{"compound": "NH₂/NH-terminated a-Si₃N₄, reconstructed, then dosed with HF at 1.7 nm⁻²", "system": "recoil ejection of Si(NH2)2 from the surface, 1.16 nm² cell, 0 K, one simulation of a 13.83 eV kick along the outward normal to the whole Si(NH₂)₂ unit, which is anchored by 2 Si-N bonds and whose Si sits 1.98 Å below the top atom", "method": "r2SCAN molecular dynamics", "remark": "a learned potential made the glass", "net restoring force F acting on the recoiling Si(NH₂)₂ at 8.11 fs [eV/Å]": 7.21, "net restoring force F acting on the recoiling Si(NH₂)₂ at 16.86 fs [eV/Å]": 7.92, "net restoring force F acting on the recoiling Si(NH₂)₂ at 28.86 fs [eV/Å]": 7.15, "net restoring force F acting on the recoiling Si(NH₂)₂ at 48.36 fs [eV/Å]": 2.33, "net restoring force F acting on the recoiling Si(NH₂)₂ at 78.3 fs [eV/Å]": 0.32, "net restoring force F acting on the recoiling Si(NH₂)₂ at 114.73 fs [eV/Å]": 0.10}